- MgPt4Sn7 [P-43m]: r2SCAN shear modulus 36 GPa, Young's modulus 96 GPa
- VMn8Si2B9 [Cmcm]: r2SCAN (remark: the magnetic order is undecided) magnetic moment 0.71 μB per atom
- Pb3Ir4O14 [R-3m], (11-23) surface: r2SCAN surface energy 1.25 J/m²
- KPtP [Pnma]: PBEsol density 6.65 g/cm³, energy above competing phases 134 meV/atom
- K₃Pt₃Si₂Bi [P6̄2m]: PBEsol volume 21.6 Å³ per atom
- Cs₂Ca₆Ag₂SnSb₃ [P4mm]: r²SCAN+rVV10 density 4.34 g/cm³, energy above competing phases 46 meV/atom, cohesive energy 3.18 eV/atom, states at Fermi level 0.10 per eV per atom
- KSc₂Ta₃N₆ [P6̄m2]: r2SCAN formation energy -1.50 eV per atom
- TiWFe₄BeSi [I4₁md]: r2SCAN shear modulus 159 GPa, Young's modulus 396 GPa
- Pb2Te3 [C2/c], (001) surface: r²SCAN+rVV10 surface energy 0.36 J/m²
- YPd₄Cu₆Au₂ [Immm], (010) surface plane: r2SCAN surface energy 1.45 J/m²
- K₂Li₃MnO₄ [P4₂/nnm]: r²SCAN+U magnetic moment 0.00 μB per atom
- La3GeC [Pnma], (001) surface: r2SCAN work function 2.26 eV
- NiGeO₃ [R3̄], (0001) surface plane, slab: large: the study of adsorption in HSE06 (starting from r²SCAN's structures) adsorption energy of OH by HSE06 1.41 eV
- HfN₂ [Pa3̄], (100) surface plane: r2SCAN ionization energy 2.80 eV
- Cs₂SiF₆ [Fm3̄m]: r²SCAN+rVV10 shear modulus 8 GPa, Young's modulus 21 GPa
- Rb₃Y₁₈Sn₄Se₁₇ [C2/m]: r2SCAN bulk modulus 59 GPa
- CoSc₄AlNb₆O₂₄ [P1̄]: r2SCAN volume 11.1 Å³ per atom
- Cd₃TeS₂ [Fdd2]: r²SCAN+rVV10 bulk modulus 55 GPa
- FrPaO₃ [Pm3̄m], (210) surface plane: r²SCAN+rVV10 surface energy 0.95 J/m²
- AgNiAlBr₆ [R3]: r2SCAN (remark: the magnetic order is undecided) largest atomic moment 1.55 μB, magnetisation 0.10 T, lead of parallel spins over the best other order 0.0 meV per magnetic atom
- KB₅C [P3₁]: r²SCAN+rVV10 magnetic moment 0.00 μB per atom
- K2Na4Ba3O6 [P-3m1]: r²SCAN+rVV10 bulk modulus 49 GPa
- Y2Bi4S9 [C2/m]: r²SCAN+rVV10 magnetic moment 0.00 μB per atom
- Zn₅Ga₁₆Si₃As₂₄ [P2]: r2SCAN calculated band gap 0.00 eV
- Ba₂La₈Al₂BiO₃Te [Cmmm]: r²SCAN+rVV10 shear modulus 31 GPa, Young's modulus 79 GPa
- NaThPd₆ [P4/mmm], (201) surface plane: r2SCAN surface energy 1.21 J/m²
- NaNbMo₃Se₆S₂ [P6₃/mmc], V_{Se}⁰: r²SCAN+rVV10 change of the net moment by a vacancy 0.00 μB
- B25C6N25 [P-6m2]: HSE06 formation energy -1.19 eV per atom
- Nb₃V₇O₂₀ [Cm]: r2SCAN formation energy -2.74 eV per atom
- CsZnAmSe₂S [Cmcm]: HSE06 calculated band gap 1.17 eV
- Al11V4O24 [R3]: HSE06 (remark: the magnetic order is undecided) magnetic moment 0.13 μB per atom
- BaNi5Ga3 [Pmma]: r2SCAN formation energy -0.31 eV per atom